First-principles data

Q: What does r²SCAN give for the point defect Si_P in Na3As-type Li3P (1/6 substitution) (remark: doubtful)?
A: The substitutional energy is 3.0 eV.

Q: What does DFT-LDA give for As substituting for Ge (site 1 of 2) in Ge2Sn3 in C2/m (1 in 12)?
A: The substitutional energy is 0.2 eV.

Task: estimate the GGA-PBEsol result for N substituting for O (site 6 of 6) in HfZr3O8 in Pmm2 (1 in 16) (remark: doubtful: it includes the strain energy of another functional's geometry).
Answer: substitutional energy 5.3 eV

Q: What does MACE-MPA-0 (machine-learned potential) give for the point defect Ga_Si in MnN2Si in Pna2_1, no. 33 (1/8 substitution)?
A: The substitutional energy is 2.1 eV.

Task: estimate the DFT-LDA result for the point defect In_Sn in O3SnZn in R32, no. 155 (1/8 substitution) (remark: doubtful: it includes the strain energy of another functional's geometry).
Answer: substitutional energy 1.8 eV

Q: What does GGA-PBEsol give for the point defect Au_Ru in fcc Ru (1/27 substitution) (remark: doubtful: it includes the strain energy of another functional's geometry)?
A: The substitutional energy is 0.6 eV.

Task: estimate the MS2 result for the point defect Pb_Sb in Bi2SbSe3 in P-3m1, no. 164 (1/4 substitution) (remark: doubtful: it includes the strain energy of another functional's geometry).
Answer: substitutional energy -0.8 eV

Task: estimate the revPBE result for the point defect Nb_Mo in IK3Mo2O7 in P6_3/mmc, no. 194 (1/4 substitution) (remark: doubtful: it includes the strain energy of another functional's geometry).
Answer: substitutional energy 0.0 eV

Q: What does DFT-LDA give for the point defect O_N (site 6 of 8) in ordered Ge0.5Si2.5N4 in Pm, no. 6 (1/16 substitution) (remark: doubtful: it includes the strain energy of another functional's geometry)?
A: The substitutional energy is 1.1 eV.

Q: What does GGA-PBEsol give for a substitutional vanadium impurity at the Sn site (site 2 of 3) in HfO8Sn3 in Pmmm, no. 47 (1/6 substitution)?
A: The substitutional energy is -1.3 eV.

Task: estimate the rSCAN result for Pb substituting for In (site 1 of 2) in In2Ga2Se3Te in P3m1 (1 in 8) (remark: doubtful: it includes the strain energy of another functional's geometry).
Answer: substitutional energy 1.4 eV

Q: What does GGA-PBE give for Si substituting for Ga (site 2 of 2) in GaAl2N3 in Cm (1 in 6)?
A: The substitutional energy is 0.8 eV.